First-principles data

manganese metasilicate in I4$_{1}$/a by r2SCAN+U → nearest neighbours (Si–O) 1.62 Å, nearest neighbours (Mn–O) 2.13 Å
Cs$_{4}$BrClF$_{2}$ in P2/m by r2SCAN+rVV10 → nearest neighbours (Cs–F) 3.01 Å, nearest neighbours (Cs–Cl) 3.44 Å, nearest neighbours (Cs–Br) 3.48 Å
Cs2BaNpO6 in Fm-3m by r²SCAN → nearest neighbours (Np–O) 1.99 Å, nearest neighbours (Ba–O) 2.64 Å, nearest neighbours (Cs–O) 3.29 Å
Y2RuRhZn in Imm2 by r²SCAN → nearest neighbours (Ru–Zn) 2.58 Å, nearest neighbours (Rh–Zn) 2.62 Å, nearest neighbours (Y–Rh) 2.87 Å
gallium(III) sulfide in C2/m by r2SCAN+rVV10 → nearest neighbours (Ga–S) 2.20 Å
Pd$_{6}$FeZr in P4/mmm by r²SCAN → nearest neighbours (Fe–Pd) 2.74 Å, nearest neighbours (Pd–Pd) 2.74 Å, nearest neighbours (Zr–Pd) 2.79 Å
VO2F in P212121 by r²SCAN → nearest neighbours (V–O) 1.64 Å, nearest neighbours (V–F) 1.77 Å
SrRh2Si9 in C2/c by r²SCAN → nearest neighbours (Si–Si) 2.34 Å, nearest neighbours (Rh–Si) 2.39 Å, nearest neighbours (Sr–Si) 3.19 Å
La2Ag3 in I4/mmm by r²SCAN → nearest neighbours (Ag–Ag) 2.98 Å, nearest neighbours (La–Ag) 3.17 Å
Rh$_{2}$Y$_{3}$Ge$_{7}$ in Cmmm by r²SCAN → nearest neighbours (Rh–Ge) 2.39 Å, nearest neighbours (Y–Ge) 3.01 Å
AlIn$_{3}$F$_{6}$ in Immm by r²SCAN → nearest neighbours (Al–F) 1.80 Å, nearest neighbours (In–F) 2.66 Å
Sc2NbZn in P4/mmm by r²SCAN → nearest neighbours (Sc–Zn) 2.89 Å, nearest neighbours (Sc–Nb) 3.07 Å